First-principles data

Q: What does r2SCAN give for TlMo6S8 in R-3?
A: The volumetric mass density is 5.82 g/cm3, the decomposition energy (negative if stable) is 35 meV per atom, the cohesive energy of the solid is 4.72 eV atom⁻¹ and the DOS(EF) is 0.61 per eV per atom.

Task: estimate the HSE06 result for cubic CsClO4.
Answer: theoretical E_gap 7.26 eV

Q: What does PBE give for iridarsenite (IrAs2) in P21/c?
A: The enthalpy of formation is -0.47 eV atom⁻¹.

Task: estimate the r2SCAN result for NaCd2Sb5O14 in C2.
Answer: theoretical E_gap 0.78 eV

Q: What does r2SCAN give for HfOs2Si2 (hafnium osmium silicide) in I4/mmm?
A: The volumetric mass density is 13.10 g/cm3, the decomposition energy (negative if stable) is 98 meV per atom, the cohesive energy of the solid is 6.98 eV atom⁻¹ and the DOS(EF) is 0.34 per eV per atom.

Task: estimate the r2SCAN result for TlMnCrCl6 (thallium manganese chromium chloride) in F-43m.
Answer: volumetric mass density 3.79 g/cm3 and cohesive energy of the solid 3.24 eV atom⁻¹

Task: estimate the r2SCAN result for YPtGe (yttrium platinum germanide) in P-6m2.
Answer: mean atomic volume 19.8 Å3/atom

Task: estimate the HSEsol result for Li5Ba2Sb3 (lithium barium antimonide) in R3m.
Answer: net magnetic moment μ 0.00 μB per atom